{"formula": "Nb5Ir4Pd", "sg": "P4/mmm", "case": "(110) surface, 4.0 Å film", "xc": "SevenNet-0 (machine-learned potential)", "surface energy σ [J/m²]": 1.64}
{"formula": "Se18S8I", "sg": "C2", "case": "middle impurity pair", "xc": "HSE06+D3(BJ)", "calculated widest DOS gap near the Fermi level EF [eV]": 0.670, "calculated HOMO-LUMO energy gap ΔEHL [eV]": 0.586}
{"formula": "SrMoF6", "sg": "I4/m", "case": "(110) facet, 13.0-Å-thick slab", "xc": "BEEF-vdW", "remark": "doubtful: the average over energy may be far from the value at the Fermi level itself, and can even change the other way", "electronic density of states near the Fermi level (within about 0.2 eV) [states/eV per atom]": 1.129}
{"formula": "Pd12CuSb3", "sg": "P4/mmm", "case": "neutral Pd vacancy (site 1 of 5), 32-atom cell, from the pure elements", "xc": "PET-MAD-S 1.6 (machine-learned potential)", "formation energy E_f [eV]": 1.51}
{"formula": "Ca2Pd3Sb2", "sg": "C2/m", "case": "neutral Sb_Ca, 28 atoms/cell", "xc": "MGGAC", "electronic density of states near the Fermi level (within about 0.4 eV) [states/eV per atom]": 0.353}
{"formula": "Sc5GeSe5", "sg": "C2/m", "xc": "TM", "electronic density of states near the Fermi level (within about 0.4 eV) [states/eV per atom]": 0.244}
{"formula": "AgRa2ReS6", "sg": "Fm-3m", "xc": "r2SCAN", "formation energy [eV/atom]": -0.94}
{"formula": "ZrGeSSe3", "sg": "Cmc2_1", "case": "two-dimensional structure, 1L nanosheet", "xc": "rev-vdW-DF2", "electron affinity (EA) [eV]": 4.20}